Simulation summary

r2SCAN predicts that GaZnPt (No. 131) has an electron occupation of the 5d subshell per platinum atom of 9.2, a mean energy of the filled platinum 5d states measured from the Fermi level of -3.71 eV, an electron occupation of the 3d subshell per zinc atom of 10, a mean energy of the filled zinc 3d states measured from the Fermi level of -7.31 eV, an electron occupation of the 4s subshell per gallium atom of 1.3 and a mean energy of the filled gallium 4s states measured from the Fermi level of -6.65 eV.

r2SCAN predicts that Au<sub>3</sub>Tb<sub>3</sub>Sb<sub>4</sub> (No. 220) has an electron occupation of the 5d subshell per terbium atom of 2.1, a barycentre of the filled part of the Tb 5d band referenced to the valence band edge E<sub>v</sub> of -2.60 eV, an electron occupation of the 5d subshell per gold atom of 9.6, a barycentre of the filled part of the Au 5d band referenced to the valence band edge E<sub>v</sub> of -5.22 eV, an electron occupation of the 5s subshell per antimony atom of 1.6 and a barycentre of the filled part of the Sb 5s band referenced to the valence band edge E<sub>v</sub> of -9.21 eV.

r2SCAN predicts that Sc2Co3Si (R-3m) has an electron occupation of the 3d subshell per scandium atom of 2.0, a mean energy of the filled scandium 3d states measured from the Fermi level of -2.19 eV, an electron occupation of the 3d subshell per cobalt atom of 7.9, a mean energy of the filled cobalt 3d states measured from the Fermi level of -2.26 eV, an electron occupation of the 3p subshell per silicon atom of 3.2 and a mean energy of the filled silicon 3p states measured from the Fermi level of -4.02 eV.

r²SCAN+U predicts that CoCs<sub>2</sub>P<sub>4</sub>O<sub>12</sub> (No. 14) has an electron occupation of the 2p subshell per oxygen atom of 5.0 and a barycentre of the filled part of the O 2p band referenced to the valence band edge E<sub>v</sub> of -3.83 eV.

r2SCAN predicts that SrBiO<sub>5</sub>As (No. 2) has an electron occupation of the 6s subshell per bismuth atom of 1.7, a barycentre of the filled part of the Bi 6s band referenced to the valence band edge E<sub>v</sub> of -7.88 eV, an electron occupation of the 6p subshell per bismuth atom of 1.4, a barycentre of the filled part of the Bi 6p band referenced to the valence band edge E<sub>v</sub> of -3.23 eV, an electron occupation of the 4s subshell per arsenic atom of 0.5 and a barycentre of the filled part of the As 4s band referenced to the valence band edge E<sub>v</sub> of -8.34 eV.

r2SCAN predicts that MnTiP (No. 62) has an electron occupation of the 3d subshell per titanium atom of 3.1, a mean energy of the filled titanium 3d states measured from the Fermi level of -2.35 eV, an electron occupation of the 3d subshell per manganese atom of 5.9, a mean energy of the filled manganese 3d states measured from the Fermi level of -2.34 eV, an electron occupation of the 3p subshell per phosphorus atom of 3.9 and a mean energy of the filled phosphorus 3p states measured from the Fermi level of -5.02 eV.

r2SCAN predicts that Co<sub>9</sub>HfY<sub>2</sub> (No. 166) has an electron occupation of the 4d subshell per yttrium atom of 2.4, a mean energy of the filled yttrium 4d states measured from the Fermi level of -2.49 eV, an electron occupation of the 5d subshell per hafnium atom of 3.0, a mean energy of the filled hafnium 5d states measured from the Fermi level of -2.70 eV, an electron occupation of the 3d subshell per cobalt atom of 7.8 and a mean energy of the filled cobalt 3d states measured from the Fermi level of -2.56 eV.

r2SCAN gives Ca4Ag (C2/c) an electron occupation of the 4d subshell per silver atom of 9.9 and a mean energy of the filled silver 4d states measured from the Fermi level of -5.12 eV.